Calculated properties

Crystal  Symmetry  System  Method  Remark  Result
alpha-cristobalite SiO₂ (101) surface, single silanol coverage 4.9 /nm²  -  reaction O-H* + Fe(acac)3 → O-Fe(acac)2* + Hacac (first ligand exchange), 1.63 nm² cell  r²SCAN+rVV10  -  ZPE correction to the adsorption energy of the unreacted adsorbed state 0.00 eV; change in zero-point energy from the separated reactants to the separated products 0.01 eV
hydroxylated (001) face of monoclinic-phase HfO₂ bearing 7.6 bridging OH groups per square nanometer  -  surface Hf atom (bonded to 6 O, and to N of the adsorbate; 1.0 Å below the adsorbate-free surface's top heavy atom; one of 2 alike) beside intact adsorbed Hf(NMe2)4, coverage 0.95 per nm²  HSE06 ΔSCF on r²SCAN+rVV10 geometries  its lab check passed, but had no case like this; at best metastable, as a reacted form is lower; less sure for a transition metal in a compound  hafnium 4f7/2 core-electron binding energy shift (ΔCEBE) from the same level in the substrate -0.13 eV
non-crystalline In-Ga oxide of metal composition In:Ga = 1:2  -  O atom (bonded to 1 In and 2 Ga; 2.52 Å from the defect) at an O vacancy holding one H (charge -1; as H on metal; the missing O was bonded to 2 In and 1 Ga; nearest metals In at 1.9 Å, In at 1.9 Å, Ga at 1.9 Å, In at 3.3 Å and Ga at 3.5 Å)  r²SCAN  such values missed their lab check; a learned potential made the glass; metals trap two of the electrons, and in HSE06 such forms are almost never as stable as charge +1  ¹⁷O quadrupole coupling constant (C_Q) 6.08 MHz; EFG asymmetry parameter η 0.38
α-Al2O3  R-3c  C on Al's site next to Ge on Al's site, charge -1, spin 1/2, about C3 symmetry, nucleus: Al with 6 O at 1.84 to 2.00 Å, 4.4 Å from the atom with the most spin, mean of 3 alike  DD-PBE0 on HSE06 geometries  this charge is never the stable one; the isotropic part lacks core polarization  isotropic hyperfine parameter a for ²⁷Al 6.37 MHz; axial part b of the aluminum-27 hyperfine interaction (A∥ = A_iso + 2b) 0.57 MHz
MoOCl₃ adsorbed on Mo(110) already carrying 3.6 C₂H₅ adsorbates per square nanometre  -  1.12 nm² cell  RPBE//rev-vdW-DF2  the same calculation in rev-vdW-DF2 missed its lab check on clean surfaces; it may split as it lands; an adsorbed state may be short-lived  change in adsorption energy relative to the clean surface (positive = weaker binding) 1.14 eV
germanium (Ge)  -  V(Ge)-V(Ge) associate, net spin 2 μB at charge -2 and 1 μB at charge -3  DD-r²SCAN  the spin is unsure; a lower electronic state was found; less sure for a partly filled level; such values missed their lab check  vertical photoluminescence energy for electron capture at charge -2 0.20 eV; Franck-Condon photoionization energy for electron release from charge -3 0.28 eV; vertical emission energy for recombination of a valence band hole with the defect in charge state -3 0.42 eV; vertical absorption energy for exciting a valence band electron to the defect at charge -2 0.50 eV
amorphous InGaZnO_x (In/Ga/Zn molar ratio 2/3/1)  -  O atom (bonded to 1 In and 2 Ga at 1.85 to 2.10 Å), defect-free, quenched sample 7  HSE06 on r²SCAN geometries  such values missed their lab check; a learned potential made the glass  ¹⁷O quadrupole coupling constant (C_Q) 4.80 MHz
InGaZnO₄ (amorphous, quench rate = 3 K/ps)  -  metal atom (of those within 4 Å) whose 1s level changes most at an O vacancy (charge +2)  HSE06 ΔSCF on r²SCAN geometries  not checked against measurements; a learned potential made the glass; some sites include a lasting rearrangement of the glass  1-standard-deviation spread of the In 3d XPS chemical shift over the 15 sites at which that atom is indium 0.28 eV; 1-standard-deviation spread of the Zn 2p XPS chemical shift over the 12 sites at which that atom is zinc 0.32 eV
Si(100)-2×1 with each dimer capped by one NH₂ and one H and all NH₂ aligned along one side of the row  -  etch step (*Si)2(*SiH)Si(NH2) + HBr(g) → (*Si)2SiBr(NH2) + *SiH2 (HBr breaking the Si-Si dimer bond), 1.18 nm² cell  transition-state theory on RPBE//r²SCAN+rVV10  r2SCAN+rVV10 missed its lab check on barriers; a higher saddle may lie on the way  log10 of the elementary-step rate per free surface site in s⁻¹ from the gas at p = 1 Torr and T = 250 °C -6.0; log10 of the elementary-step rate per free surface site in s⁻¹ from the gas at p = 1 Torr and T = 600 °C -2.3
Al diffusion along the Σ5 (310)[001] symmetric tilt grain boundary in fcc Ir  -  -  r²SCAN  this method missed its lab check  activation energy Q for diffusion parallel to [001], incl. any defect formation 2.66 eV; activation energy Q for diffusion parallel to [1-30], incl. any defect formation 2.35 eV; change in diffusion activation energy from bulk to boundary (direction of lowest activation energy) -1.76 eV; activation enthalpy of s·δ·Dgb relative to volume diffusion, lowest-energy direction -1.94 eV
third transition state in the aqueous cleavage of the Si-Si bond of Si(OH)3-Si(SiH3)3 (a cluster model of silicon) by F⁻  -  3 further explicit waters, etchant at 1 mol/L, associative path; at this point: H transfer  B3LYP-D4/C-PCM  -  Si-Si bond distance (bond to the leaving group) 4.093 Å; modulus of the imaginary frequency ωi 1550 cm-1
surface reaction cyclo[CH(CH₃)CH₂CH₂CH₂CH₂](ads) → cyclo[C(CH₃)CH₂CH₂CH₂CH₂](ads) + H(ads) on HfN(100) with mixed Hf/N termination  -  -  optB88-vdW//rev-vdW-DF2  not checked against measurements  reaction energy for separately adsorbed reactants and products -0.31 eV
β-Si₃N₄(0001) (NH₂: 6.0/nm², NH: 6.0/nm²)  -  reaction N-H* + AlHMe2 → N-AlMe2* + H2 (first ligand exchange), 1.50 nm² cell  HSE06-D3(BJ)//r²SCAN+rVV10 with a CCSD(T) cluster correction  not checked against measurements  pre-reaction adsorption energy (negative = energetically favorable) -1.67 eV; overall reaction energy ΔE (isolated reactants → isolated products) -1.19 eV; ΔE_rxn from separated reactants to products still adsorbed on the surface -1.26 eV; energy of desorption of the volatile reaction product 0.07 eV
non-crystalline In-Ga oxide of metal composition In:Ga = 3:1  -  O atom (bonded to 3 In; 3.91 Å from the defect) at interstitial H (charge -1; as H on metal; nearest metals In at 1.9 Å, In at 2.0 Å, Ga at 2.7 Å, In at 3.2 Å and In at 3.2 Å)  r²SCAN  not checked against measurements; a learned potential made the glass; usually not the lowest form at this charge; includes a lasting rearrangement of the glass; without the cell's charged background, about 0.2 eV higher per unit of positive charge; with the core hole its sign may differ  O 1s binding energy shift without final-state effects, relative to the O average in the defect-free film -0.19 eV; O 1s BE shift (initial state only, same atom, defective minus pristine) -0.05 eV
bare Ta(110)  -  ordered monolayer of the amine C8H19N (R-NH2 → RNH2*, R = octyl), 5.21 molecules per nm², 2 per cell  rev-vdW-DF2  this kind of calculation missed its lab check; such tilts were far too large  average angle between the molecular tails and the surface normal 23.5 deg
anatase titania  I4₁/amd  N(O)-N(O) associate, charge -1, spin 1/2, about C1 symmetry, nucleus: Ti with 2 N at 1.87 to 1.96 Å and 4 O at 1.96 to 2.04 Å, 1.96 Å from the atom with the most spin  HSE  this charge is never the stable one  p contribution to the site's PAW-sphere spin magnetisation -0.003 electrons; Nd↑ − Nd↓ in the atom's PAW sphere -0.049 electrons
the aqueous cleavage of the Ge-Ge bond of GeH2(GeH3)-GeH3 (a cluster model of germanium) by OH⁻  -  6 further explicit waters, etchant at 1 mol/L, direct path with no adduct  ωB97M-V/SMD//B3LYP-D4  this method missed its lab check; no saddle was found, so a constrained structure stands in for it  G(TS1) − G(separated reactants) for Ge-O formation and Ge-Ge cleavage at 25 °C 88.7 kJ mol⁻¹
Si(OSiH₃)₂(SiH₃)-H + H₂O₂ + HCl reaction in water oxidizing the Si-H bond (cluster model of silicon's native oxide)  -  3 further explicit waters, etchant at 1 mol/L, its parts already together, one-step oxidation  LC-ωPBE-D3(BJ)/SMD//B3LYP-D4  this method missed its lab check  Gibbs free energy barrier at 25 °C (largest rise from the reactants or any preceding minimum) 144.8 kJ mol⁻¹; log10 of the Eyring rate constant per bond (s⁻¹) at 25 °C and 1 M preassociated etchant -12.6
amorphous InGaZnO_x (In/Ga/Zn molar ratio 4/1/1)  -  Ga atom (bonded to 4 O; 2.99 Å from the defect) at an O vacancy holding two H (charge +2; as one H on metal and a hydroxyl; the missing O was bonded to 4 In; nearest metals In at 2.1 Å, In at 2.3 Å, In at 2.5 Å, In at 2.6 Å and Ga at 3.3 Å)  HSE06 on r²SCAN geometries  such values missed their lab check; a learned potential made the glass  ⁷¹Ga QCC (C_Q) 12.2 MHz
the reaction Ru(Me-amd)2(CO)2* → Ru(Me-amd)2(CO)* + CO* on Ru(0001) precovered with 23.9 B per nm²  -  1.59 nm² cell, Me-amd: N,N'-dimethylacetamidinate  rev-vdW-DF2  this method missed its lab check on clean surfaces' barriers; the barrier may be too high, as the path starts above the reactants' lowest state; the surface itself rearranges; the search may have missed a lower arrangement of the layer; the clean surface was searched harder than the layer; it binds differently on the clean surface  transition-state energy relative to that on the clean surface, both referenced to the gas phase 4.47 eV